Simulation summary

Na2Cu2ZrS4 (20-1) in C2/m, Cu-terminated, with Na beneath, from the bulk band edges; HSE06; electron affinity χ: 3.7 eV
TiCoAs in Pnma, dilute Al solute; r2SCAN (remark: it replaces As); enthalpy of solution at saturation: 1.28 eV; solute relaxation volume: 2.1 Å³ per solute atom
anti-CdCl2-type cesium oxide, substitutional F impurity at the O site; DD-RSH-CAM; ε(0/+1) − E_v: 3.38 eV; E_c − ε(0/+1): 0.05 eV
La2MgCo (001) in C2/m, La-terminated, with Mg beneath; r2SCAN; scalar surface stress ½ Tr f (positive if tensile): -0.2 N/m
La2Ni2Zn (101) in Immm, terminated by half a layer of Zn, with La beneath; r2SCAN; surface energy σ: 1.1 J m⁻²
α-quartz germanium dioxide, N–vacancy pair moving on the O sublattice, 1- charge state; r2SCAN (remark: At the highest saddle the closed shell isn't the lowest electronic state; this method missed its lab check); 3D migration barrier: 3.35 eV
Ge(SeO3)2 in Pa-3, substitutional Ga impurity at the Ge site; HSE06; ε(-1/+1) − E_v: 0.77 eV; E_c − ε(-1/+1): 4.32 eV
diamond-cubic germanium, Bi–vacancy defect pair (Bi_Ge–Va_Ge); HSE06; association energy for Bi_Ge^{•} + Va_Ge′ → (Bi_Ge-Va_Ge)^{×} (energy released on pairing): 1.48 eV; association energy for Bi_Ge^{•} + Va_Ge′′ → (Bi_Ge-Va_Ge)′ (energy released on pairing): 1.62 eV; association energy for Bi_Ge^{•} + Va_Ge′′′ → (Bi_Ge-Va_Ge)′′ (energy released on pairing): 1.84 eV; association energy for Bi_Ge^{•} + Va_Ge′′′′ → (Bi_Ge-Va_Ge)′′′ (energy released on pairing): 1.99 eV
CuHg2AlTe4 in Pmn21, Cu vacancy, in the growth that favours it most; r2SCAN+rVV10 with HSE06 band edges; defect formation energy ΔH_D,q (q = 0, E_F = E_V): 0.41 eV; defect formation energy ΔH_D,q (q = -1, E_F = E_V): 0.45 eV
Sr(GdxY1−x)2O4 (x = 0.875) in Pnma, chemically disordered alloy; r2SCAN; ΔH_mix: 0.5 meV per atom; regular solution parameter Ω: 0.017 eV per shared site; net spin moment m_s: 0.00 μB per atom; density: 7.07 g cm⁻³; excess volume relative to Vegard's law: 0.0 %
BaSnSb2 (100) in I4/mcm, Sb-terminated, with BaSn beneath; r2SCAN+rVV10; surface energy σ: 0.6 J m⁻²
SrHg2O2Cl2 in P21/c, vacant Hg site, atomic position 4e: 0.4, 0.67, 0.37; HSE06; ε(+1/+2) − E_v: 0.89 eV; E_c − ε(+1/+2): 2.19 eV; ε(-2/-1) − E_v: 1.63 eV; E_c − ε(-2/-1): 1.45 eV
Ba2Mg3F10 in C2/m, substitutional Li impurity at the Mg site, Wyckoff site 4i, x = 0.32, y = 0, z = 0.98; r2SCAN with HSE06 band edges (remark: further charges may be stable); zero-phonon line for electron capture in charge state 0: 6.73 eV; Franck–Condon relaxation energy on electron trapping by the 0 charge state: 2.77 eV; mean energy of the phonons coupled to electron capture by a center of charge 0: 46 meV; S (Huang–Rhys, lower bound) for e⁻ capture at q = 0: 59.6; classical electron capture barrier for charge state 0: 1.42 eV; luminescence band maximum for radiative capture of an electron by the defect with charge 0: 3.96 eV
CuGaTe1.792S0.208 in I-42d, random alloy; HSE06; calculated band gap with SOC: 1.16 eV; calculated E_g bowing factor: 1.94 eV; SOC-corrected bandgap bowing parameter: 1.73 eV
beta-tantalum oxynitride in P21/c, substitutional Si impurity at the N site; HSE06; ε(+2/+3) − E_v: 2.47 eV; E_c − ε(+2/+3): 0.69 eV
V2O2BrCl in Pmm2; r2SCAN+U+rVV10; hull distance: 2 meV per atom; density: 4.01 g cm⁻³
schafarzikite-type MgSb2O4, Mg antisite on the Sb site, growth conditions most conducive to defect formation; r2SCAN with HSE06 band edges (remark: further charges may be stable); defect formation energy ΔH_D,q (q = 0, E_F = E_V): 2.46 eV; defect formation energy ΔH_D,q (q = -1, E_F = E_V): 3.64 eV
monoclinic gadolinium oxide (100) in C2/m, terminated by half a layer of O, with GdO beneath, from the bulk band edges; r2SCAN; ionization potential: 6.1 eV
CaMg3SiN4 in I41/a, substitutional Al impurity at the Si site, growth conditions most conducive to defect formation; r2SCAN with HSE06 band edges (remark: further charges may be stable); ΔH_f (E_F = E_VBM + E_g/2): 0.42 eV
P4ON6 in Pnnm, substitutional C impurity at the O site; r2SCAN with HSE06 band edges; zero-phonon line for electron capture in charge state 0: 3.22 eV; Franck–Condon relaxation energy on electron trapping by the 0 charge state: 0.99 eV; mean energy of the phonons coupled to electron capture by a center of charge 0: 102 meV; S (Huang–Rhys, lower bound) for e⁻ capture at q = 0: 9.6; classical electron capture barrier for charge state 0: 1.27 eV; luminescence band maximum for radiative capture of an electron by the defect with charge 0: 2.24 eV
chalcostibite CuSbS2 in Pnma, (001) surface, ending in Sb over S; r2SCAN+rVV10; filled surface-state position with respect to the VB maximum: 0.11 eV; surface LUMO depth below the bulk conduction band minimum: 0.10 eV; scalar surface stress ½ Tr f (positive if tensile): 0.1 N/m
AgHg2BS4 in Pmn21, Hg antisite on the Ag site; HSE06; ε(0/+1) − E_v: 1.64 eV; E_c − ε(0/+1): 0.00 eV
GdTaO4 in P2/c, (001) surface, ending in O over O and GdTa, from the bulk band edges; HSE06; electron affinity χ: 2.9 eV
zinc-blende gallium phosphide in F-43m, N–vacancy defect pair (N_P–Va_P); HSE06 (remark: N_P–v_P(-3) can rearrange into a lower defect; N_P–v_P can rearrange into a lower defect); ε(-3/-1) − E_v: 1.98 eV; E_c − ε(-3/-1): 0.26 eV